Simulation summary

pristine TiN(100), reaction Mo(CO)6 → Mo(CO)5* + CO* at a full inhibitor layer of butanethiol (bound by BuSH → C4H9S* + ½ H2; 5.6 per nm²), 1.78 nm² cell, gas at 10 Pa
functional: transition-state theory on r2SCAN+rVV10
remark: not checked against measurements; from a constrained structure, not a true saddle; its electronic state is in doubt; the reference layer relaxed to a lower form; with estimated vibrations
log10 of the prefactor of the reaction from the adsorbed state in s⁻¹ (250 °C): 10.6
log10 of the rate constant of the reaction from the adsorbed state in s⁻¹ (250 °C): -37.6

bare Cu(111), reaction HfCp(OMe)3 → Hf(C5H5)(OMe)2* + OMe* (HfCp(OMe)3 = (cyclopentadienyl)trimethoxohafnium) at a full inhibitor layer of aniline (bound by aniline → C6H6N* + ½ H2; 5.4 per nm²), 1.48 nm² cell, gas at 10 Pa
functional: transition-state theory on r2SCAN+rVV10
remark: not checked against measurements; a structure isn't fully relaxed; a surface atom is drawn up, over an unknown barrier; from a constrained structure, not a true saddle; with estimated vibrations
log10 of the prefactor of the reaction from the adsorbed state in s⁻¹ (250 °C): 10.5
log10 of the rate constant of the reaction from the adsorbed state in s⁻¹ (250 °C): -21.0

bare Rh(111), reaction [C6H5N]H* + Ru(EtCp)2 → [C6H5N]Ru(EtCp)* + EtCpH (Ru(EtCp)2 = bis(ethylcyclopentadienyl)ruthenium) at a full inhibitor layer of aniline (bound by aniline → C6H6N* + ½ H2; 3.0 per nm²), 0.99 nm² cell, gas at 10 Pa
functional: transition-state theory on r2SCAN+rVV10
remark: not checked against measurements; crowded by its periodic images; r2SCAN+rVV10's magnetism here may be an artefact; with estimated vibrations
log10 of the prefactor of the reaction from the adsorbed state in s⁻¹ (250 °C): 13.0
log10 of the rate constant of the reaction from the adsorbed state in s⁻¹ (250 °C): -11.9

bare tungsten(110), reaction Mo(cht)(CO)3 → C10H7MoO3* + H* (by C-H scission; Mo(cht)(CO)3 = tricarbonyl(cycloheptatriene)molybdenum) at a full inhibitor layer of pyridine (bound by pyridine → C5H4N* + ½ H2; 4.7 per nm²), 1.48 nm² cell, gas at 10 Pa
functional: transition-state theory on r2SCAN+rVV10
remark: not checked against measurements; the inhibitors move aside, over an unknown barrier; the reference layer relaxed to a lower form; with estimated vibrations
log10 of the prefactor of the reaction from the adsorbed state in s⁻¹ (250 °C): 9.4
log10 of the rate constant of the reaction from the adsorbed state in s⁻¹ (250 °C): -16.0

bare ruthenium(0001), reaction [C6H15O3Si]* + HfCp2Me2 → Me* + [C6H15O3Si]Hf(C5H5)2Me* (HfCp2Me2 = bis(cyclopentadienyl)dimethylhafnium) at a full inhibitor layer of trimethoxy(propyl)silane (bound by Si(nPr)(OMe)3 → SiC6H15O3* + ½ H2; 1.9 per nm²), 1.57 nm² cell, gas at 10 Pa
functional: transition-state theory on r2SCAN+rVV10
remark: not checked against measurements; an unconfirmed saddle; with estimated vibrations
log10 of the prefactor of the reaction from the adsorbed state in s⁻¹ (250 °C): 10.6
log10 of the rate constant of the reaction from the adsorbed state in s⁻¹ (250 °C): 0.3

hydroxylated monoclinic ZrO2(-111), with 4.5 bridging OH per nm², carrying the product of O-H* + Ru(EtCp)(NC4H4) → O-Ru(EtCp)* + pyrrole, reaction Ru(EtCp)* + H2 → RuH(EtCp)* + H* (with that H on an atom that held the fragment), 1.33 nm² cell, gas at 10 Pa
functional: transition-state theory on r2SCAN+rVV10
remark: not checked against measurements; a barrierless path may exist; the precursor's own reaction is doubtful
log10 of the prefactor of the reaction from the adsorbed state in s⁻¹ (250 °C): 11.7

amorphous SiO2 with 4.1 OH per 100 Å² of surface, reaction O-H* + Ru(tmm)(CO)3 → O-Ru(CO)3(tmm·H)* (Ru(tmm)(CO)3 = tricarbonyl(trimethylenemethane)ruthenium) at a full inhibitor layer of octylphosphonic acid (bound by OctPO3H2 + OH* → PC8H18O3* + H2O; 4.1 per nm²), less one molecule per cell,, 1.45 nm² cell, gas at 10 Pa
functional: transition-state theory on r2SCAN+rVV10
remark: not checked against measurements; an unconfirmed saddle; one patch of a glass that a learned potential made; the reference layer relaxed to a lower form; the slab has a lower form; with estimated vibrations
log10 of the prefactor of the reaction from the adsorbed state in s⁻¹ (250 °C): 11.9
log10 of the rate constant of the reaction from the adsorbed state in s⁻¹ (250 °C): -6.1

distorted cubic TaN(100), bare, reaction RuCpEt(CO)2 → C9H9O2Ru* + H* (by C-H scission, on the surface's metal atoms; RuCpEt(CO)2 = dicarbonyl(cyclopentadienyl)(ethyl)ruthenium), 1.54 nm² cell, gas at 10 Pa
functional: transition-state theory on r2SCAN+rVV10
remark: this method missed its lab check on sticking probabilities; a structure isn't fully relaxed; the ideal slab's distortion is peculiar to this cell; with estimated vibrations
log10 of the prefactor of the reaction from the adsorbed state in s⁻¹ (250 °C): 13.2
log10 of the rate constant of the reaction from the adsorbed state in s⁻¹ (250 °C): 0.2

amorphous Si3N4 with 4.3 NH2 and 4.3 NH per nm², reaction N-H* + MoCp2H2 → N-MoH(C5H5)2* + H2 (MoCp2H2 = bis(cyclopentadienyl)dihydridomolybdenum) at a full inhibitor layer of acetic acid (bound by AcOH + NH2* → C2H3O2* + NH3; 4.3 per nm²), less one molecule per cell,, 1.16 nm² cell, gas at 10 Pa
functional: transition-state theory on r2SCAN+rVV10
remark: not checked against measurements; a structure isn't fully relaxed; from a constrained structure, not a true saddle; its edge-sharing tetrahedra may be unusually reactive; one patch of a glass that a learned potential made; the slab has a lower form; with estimated vibrations
log10 of the prefactor of the reaction from the adsorbed state in s⁻¹ (250 °C): 11.5
log10 of the rate constant of the reaction from the adsorbed state in s⁻¹ (250 °C): -19.7

amorphous HfO2 with 6.7 OH per square nanometre, following O-H* + MoOF4 → O-MoOF3* + HF, reaction MoOF3* + H2 → MoHF3(OH)*, 1.19 nm² cell, gas at 10 Pa
functional: transition-state theory on r2SCAN+rVV10
remark: not checked against measurements; one patch of a glass that a learned potential made; the precursor's own reaction is doubtful; with estimated vibrations
log10 of the prefactor of the reaction from the adsorbed state in s⁻¹ (250 °C): 12.0
log10 of the rate constant of the reaction from the adsorbed state in s⁻¹ (250 °C): -6.1

pristine NiAl(110), reaction [C4H9S]* + Ru(EtCp)2 → EtCp* + [C4H9S]Ru(EtCp) (Ru(EtCp)2 = bis(ethylcyclopentadienyl)ruthenium) at a full inhibitor layer of butanethiol (bound by BuSH → C4H9S* + ½ H2; 6.5 per nm²), less one molecule per cell,, 0.92 nm² cell, gas at 10 Pa
functional: transition-state theory on r2SCAN+rVV10
remark: not checked against measurements; a lower path may exist; an inhibitor lifts off the surface, over an unknown barrier; from a constrained structure, not a true saddle; the reference layer relaxed to a lower form; with estimated vibrations
log10 of the prefactor of the reaction from the adsorbed state in s⁻¹ (250 °C): 14.0
log10 of the rate constant of the reaction from the adsorbed state in s⁻¹ (250 °C): -46.8

disordered RuO2 layer on Ru(0001), with 3.8 OH per nm² (a model of ruthenium's native oxide), reaction O-H* + Ru(chd)(CO)3 → O-Ru(CO)3(chd·H)* (Ru(chd)(CO)3 = tricarbonyl(1,3-cyclohexadiene)ruthenium), 1.57 nm² cell, gas at 10 Pa
functional: transition-state theory on r2SCAN+rVV10
remark: this method missed its lab check on sticking probabilities; a lower, reacted state exists; one patch of a glass that a learned potential made; other bonds change too; with estimated vibrations
log10 of the prefactor of the reaction from the adsorbed state in s⁻¹ (250 °C): 11.7
log10 of the rate constant of the reaction from the adsorbed state in s⁻¹ (250 °C): 0.6

pristine TiC(100), reaction RuO4 → RuO2* + O* + O*, 1.21 nm² cell, gas at 10 Pa
functional: transition-state theory on r2SCAN+rVV10
remark: this method missed its lab check on sticking probabilities; a structure isn't fully relaxed; the path was followed in a higher electronic state
log10 of the prefactor of the reaction from the adsorbed state in s⁻¹ (250 °C): 13.4
log10 of the rate constant of the reaction from the adsorbed state in s⁻¹ (250 °C): 3.1

native oxide of Co metal (wurtzite CoO(0001) model, 5.7 bridging OH groups per nm²), reaction O-H* + Ru(cymene)(chd) → O-Ru(chd)(cymene·H)* (Ru(cymene)(chd) = (1,3-cyclohexadiene)(p-cymene)ruthenium), 1.40 nm² cell, gas at 10 Pa
functional: transition-state theory on r2SCAN+rVV10
remark: this method missed its lab check on sticking probabilities; a lower path may exist; with estimated vibrations
log10 of the prefactor of the reaction from the adsorbed state in s⁻¹ (250 °C): 12.2
log10 of the rate constant of the reaction from the adsorbed state in s⁻¹ (250 °C): -4.2

Ge(100)-(2×1) with two H per dimer, one on each dimer atom, reaction PCl3 → PCl2* + Cl*, 1.28 nm² cell, gas at 10 Pa
functional: transition-state theory on r2SCAN+rVV10
remark: this method missed its lab check on sticking probabilities; a structure isn't fully relaxed; an approximate top, which may be no true saddle; other bonds change too; the saddle may be that of another motion
log10 of the prefactor of the reaction from the adsorbed state in s⁻¹ (250 °C): 12.1
log10 of the rate constant of the reaction from the adsorbed state in s⁻¹ (250 °C): -1.0

AlN(0001), with NH2 on three in four of the top Al atoms and NH3 on the rest, carrying the product of Ru(chd)(CO)3 → Ru(chd)(CO)2* + CO, reaction Ru(chd)(CO)2* + H2 → RuH(CO)2(chd·H)*, 1.00 nm² cell, gas at 10 Pa
functional: transition-state theory on r2SCAN+rVV10
remark: not checked against measurements; the polar slab has an unscreened field; the surface rearranged as it relaxed
log10 of the prefactor of the reaction from the adsorbed state in s⁻¹ (250 °C): 12.8
log10 of the rate constant of the reaction from the adsorbed state in s⁻¹ (250 °C): 8.8

amorphous InGaZnO4 with 6.9 OH per nm², reaction HfCp(NMe2)3 → Hf(C5H5)(NMe2)2* + NMe2* (with further changes of bonds; HfCp(NMe2)3 = (cyclopentadienyl)tris(dimethylamido)hafnium), 1.16 nm² cell, gas at 10 Pa
functional: transition-state theory on r2SCAN+rVV10
remark: this method missed its lab check on sticking probabilities; a lower path may exist; crowded by its periodic images; one patch of a glass that a learned potential made; the slab has a lower form; with estimated vibrations
log10 of the prefactor of the reaction from the adsorbed state in s⁻¹ (250 °C): 13.4
log10 of the rate constant of the reaction from the adsorbed state in s⁻¹ (250 °C): 2.0

amorphous WO3 with 4.1 OH/nm² (model of the native oxide on W), reaction MoCl5 → MoCl4* + Cl* at a full inhibitor layer of ethanol (bound by EtOH + OH* → C2H5O* + H2O; 3.4 per nm²), less one molecule per cell,, 1.46 nm² cell, gas at 10 Pa
functional: transition-state theory on r2SCAN+rVV10
remark: not checked against measurements; a lower path may exist; one patch of a glass that a learned potential made; the top may be a constrained point on the way into the layer; with estimated vibrations
log10 of the prefactor of the reaction from the adsorbed state in s⁻¹ (400 °C): 12.8
log10 of the rate constant of the reaction from the adsorbed state in s⁻¹ (400 °C): 9.7

hydroxylated hexagonal La2O3(0001), with 10.0 OH per nm², reaction O-H* + HfCl4 → O-HfCl3* + HCl, 1.20 nm² cell, gas at 10 Pa
functional: transition-state theory on r2SCAN+rVV10
remark: this method missed its lab check on sticking probabilities; a higher saddle may lie on the way; includes a rearrangement of the surface; other bonds change too; the saddle may be that of another motion; the slab has a lower form; the surface has many forms, and lower ones may exist
log10 of the prefactor of the reaction from the adsorbed state in s⁻¹ (250 °C): 14.7
log10 of the rate constant of the reaction from the adsorbed state in s⁻¹ (250 °C): 1.2

clean CoSi2(111) terminated by a Si-Co-Si trilayer, reaction Hf(NMe2)4 → Hf(NMe2)3* + NMe2* (Hf(NMe2)4 = tetrakis(dimethylamido)hafnium) at a full inhibitor layer of butanethiol (bound by BuSH → C4H9S* + H*; 3.6 per nm²), 1.10 nm² cell, gas at 10 Pa
functional: transition-state theory on r2SCAN+rVV10
remark: not checked against measurements; a surface atom is drawn up, over an unknown barrier; from a constrained structure, not a true saddle; with estimated vibrations
log10 of the prefactor of the reaction from the adsorbed state in s⁻¹ (250 °C): 7.4
log10 of the rate constant of the reaction from the adsorbed state in s⁻¹ (250 °C): -43.3

bare molybdenum(110), reaction [C8H17S]* + MoO2Cl2 → Cl* + [C8H17S]MoO2Cl at a full inhibitor layer of 1-octanethiol (bound by OctSH → C8H17S* + ½ H2; 5.9 per nm²), less one molecule per cell,, 1.54 nm² cell, gas at 10 Pa
functional: transition-state theory on r2SCAN+rVV10
remark: not checked against measurements; from a constrained structure, not a true saddle; the reference layer relaxed to a lower form; the top may be a constrained point on the way into the layer; with estimated vibrations
log10 of the prefactor of the reaction from the adsorbed state in s⁻¹ (400 °C): 12.2
log10 of the rate constant of the reaction from the adsorbed state in s⁻¹ (400 °C): 6.2

Si0.5Ge0.5(100)(2×1) at 1 ML H coverage (one H on each dimer atom), reaction Si-H* + Hf(NEtMe)4 → Si-NEtMe* + HfH(NEtMe)3 (Hf(NEtMe)4 = tetrakis(ethylmethylamido)hafnium), 1.22 nm² cell, gas at 10 Pa
functional: transition-state theory on r2SCAN+rVV10
remark: this method missed its lab check on sticking probabilities; a lower path may exist; crowded by its periodic images; one random arrangement of the alloy; with estimated vibrations
log10 of the prefactor of the reaction from the adsorbed state in s⁻¹ (250 °C): 13.0
log10 of the rate constant of the reaction from the adsorbed state in s⁻¹ (250 °C): 3.8

NiSi(010) without adsorbates, in the Pnma convention that takes b as the shortest axis, reaction Hf(NMe2)4 → C8H23HfN4* + H* (by C-H scission; Hf(NMe2)4 = tetrakis(dimethylamido)hafnium) at a full inhibitor layer of aniline (bound by aniline → C6H6N* + H*; 2.7 per nm²), 1.13 nm² cell, gas at 10 Pa
functional: transition-state theory on r2SCAN+rVV10
remark: not checked against measurements; the slab has a lower form; with estimated vibrations
log10 of the prefactor of the reaction from the adsorbed state in s⁻¹ (250 °C): 7.0
log10 of the rate constant of the reaction from the adsorbed state in s⁻¹ (250 °C): -7.0

bare cobalt(0001), reaction MoCl5 → MoCl5* (between the inhibitors) at a full inhibitor layer of butylphosphonic acid (bound by BuPO3H2 → PC4H10O3* + ½ H2; 5.4 per nm²), less one molecule per cell,, 1.47 nm² cell, gas at 10 Pa
functional: transition-state theory on r2SCAN+rVV10
remark: not checked against measurements; each molecule is taken to wait as the bound ion; from a constrained structure, not a true saddle; the adsorbed precursor is ionized, so this holds only at about one per cell; the inhibitors move aside, over an unknown barrier; the top may be a constrained point on the way into the layer; with estimated vibrations
log10 of the prefactor of the reaction from the adsorbed state in s⁻¹ (400 °C): 12.2
log10 of the rate constant of the reaction from the adsorbed state in s⁻¹ (400 °C): 4.0